Calculated properties

We ran r2SCAN on In2YCa (P4/mmm) and found that its absorption cross section per particle volume (C_abs/V) for a small sphere immersed in water, 400 to 700 nm is 15 μm²/μm³ and its absorption cross section per particle volume (C_abs/V) for a small sphere immersed in water, 700 to 1350 nm is 5.8 μm²/μm³.
We ran r2SCAN on CuYbPbSe3 (Cmcm) and found that its unsigned on-site spin magnetic moment (Yb, w/ SOC) is 0.45 μB.
When ErRbP2Se7 (C2) is calculated with r2SCAN+rVV10, the DOS effective mass m_d* of the conduction band is 1.1 m_e, the effective density of states for electrons at T = 300 K is 3e+19 per cm³, the spacing of the two lowest CBs is 0.50 eV, the m_h* is 1.3 m_e, the density of states effective mass of holes is 2.5 m_e and the N_V (300 K) is 1e+20 per cm³.
We ran r2SCAN+rVV10 on Na2CeCdSe4 (P2/m) and found that its E_f is -1.4 eV per atom.
When LaNi2RhGa4 (R-3m) is calculated with r2SCAN, the lanthanum 5d occupation number per atom is 2.1, the La 5d-band center vs. E_F (occupied states) is -2.00 eV, the lanthanum 4f occupation number per atom is 0.2, the La 4f-band center vs. E_F (occupied states) is -1.16 eV, the nickel 3d occupation number per atom is 8.9 and the Ni 3d-band center vs. E_F (occupied states) is -1.97 eV.
When SrIrGa2 (Cmcm) is calculated with r2SCAN, the ε_2 at 0.5 eV excluding the intraband (Drude) term is 39, the ε_2 at 0.75 eV excluding the intraband (Drude) term is 29, the ε_2 at 1 eV excluding the intraband (Drude) term is 30, the ε_2 at 1.25 eV excluding the intraband (Drude) term is 23, the ε_2 at 1.5 eV excluding the intraband (Drude) term is 20 and the ε_2 at 2 eV excluding the intraband (Drude) term is 14.
We ran r2SCAN on Au2Ca3Ba (C2/m) and found that its stiffness coefficient c44 is 10.4 GPa, its stiffness coefficient c55 is 8.0 GPa, its stiffness coefficient c66 is 17.1 GPa, its stiffness coefficient c15 is 2.1 GPa, its stiffness coefficient c25 is 2.4 GPa and its stiffness coefficient c35 is -2.1 GPa.
We ran r2SCAN on Mn3V2Hf (P4/mmm) and found that its hafnium site moment is -0.56 μB and its vanadium site moment is -2.08 μB.
We ran r2SCAN+U on VZrKF7 (Pnna) and found that its shear elastic modulus is 26.5 GPa, its Young's modulus is 65.5 GPa, its Poisson's ratio ν is 0.23, its crystal density is 3.72 g cm⁻³, its incompressibility K is 38.1 GPa and its elastic anisotropy index Aᵁ is 1.8.
When Pt2PdRh (P4/mmm) is calculated with r2SCAN, the E_f is 0.0 eV per atom.
We ran r2SCAN on CoZrHf2 (Pnma) and found that its (ρλ)_max (worst transport axis) is 24.4 ×10⁻¹⁶ Ω m².
When K5FrF6 (C2/m) is calculated with r2SCAN, the minimum potassium–fluorine bond distance d_min is 2.56 angstrom and the minimum francium–fluorine bond distance d_min is 2.92 angstrom.
When Ag7Pd5 (C2/m) is calculated with r2SCAN, the average interband ε₂ between 800 and 2500 nm is 22.
When Zn2La2Si3 (Cmcm) is calculated with r2SCAN, the silicon 3p occupation number per atom is 3.1 and the Si 3p-band center vs. E_F (occupied states) is -3.23 eV.
We ran r2SCAN on AgFe2Sc6 (Immm) and found that its scandium 3d occupation number per atom is 1.9, its Sc 3d-band center vs. E_F (occupied states) is -1.28 eV, its iron 3d occupation number per atom is 6.9, its Fe 3d-band center vs. E_F (occupied states) is -2.28 eV, its silver 4d occupation number per atom is 9.7 and its Ag 4d-band center vs. E_F (occupied states) is -5.19 eV.
We ran r2SCAN on LaMg3Ni (P21/m) and found that its Re(ε) at 633 nm is -9.9 and its absorptive part ε_2 of the complex permittivity for 633 nm light is 20.